Simulation summary

| formula | system | method | remark | initial-state Zn 1s binding-energy shift (relative to its element's mean in the defect-free film) [eV] | initial-state Zn 1s binding-energy shift (relative to the same atom without the defect) [eV] |
|---|---|---|---|---|---|
| amorphous InGaZnO4 of low density (5.24 g/cm³) | Zn atom (neighbours O at 1.94 and 1.96 Å; H at 1.75 Å; nearest metal Ga at 2.56 Å; 1.34 Å from the defect) at an O vacancy holding one H (charge -1; as H on metal; the missing O was bonded to 1 Ga and 2 Zn; nearest metals Zn at 1.3 Å, Zn at 1.6 Å, Ga at 1.7 Å, In at 3.1 Å and Zn at 3.5 Å) | r²SCAN | not checked against measurements; a learned potential made the glass; metals trap two of the electrons, and in HSE06 such forms are almost never as stable as charge +1; without the cell's charged background, about 0.2 eV higher per unit of positive charge; with the core hole its sign may differ | 0.84 | 0.92 |
| amorphous phase of In-Ga-Zn-O with 1:1:2 cation stoichiometry | Zn atom (bonded to 5 O; 3.52 Å from the defect) at an O vacancy holding one H (charge +1; as H on metal; the missing O was bonded to 2 In and 2 Zn; nearest metals Zn at 1.9 Å, In at 2.1 Å, In at 2.5 Å, Zn at 3.0 Å and Ga at 3.4 Å) | r²SCAN | not checked against measurements; a learned potential made the glass; without the cell's charged background, about 0.2 eV higher per unit of positive charge; with the core hole its sign may differ | -0.24 | 0.02 |
| amorphous In-Ga-Zn oxide (In:Ga:Zn = 4:2:3) | Zn atom (bonded to 4 O; 3.16 Å from the defect) at an O vacancy (charge 0; the missing O was bonded to 3 In; nearest metals In at 1.6 Å, In at 2.0 Å, In at 2.2 Å, Ga at 3.0 Å and Zn at 3.2 Å) | r²SCAN | not checked against measurements; a learned potential made the glass; with the core hole its sign may differ | -0.15 | 0.05 |
| amorphous phase of In-Ga-Zn-O with 1:3:6 cation stoichiometry | Zn atom (bonded to 4 O; 3.36 Å from the defect) at an O vacancy (charge +2; the missing O was bonded to 4 Zn; nearest metals Zn at 2.2 Å, Zn at 2.3 Å, Zn at 2.5 Å, Zn at 2.6 Å and Zn at 2.7 Å) | r²SCAN | not checked against measurements; a learned potential made the glass; without the cell's charged background, about 0.2 eV higher per unit of positive charge; with the core hole its sign may differ | 0.41 | 0.16 |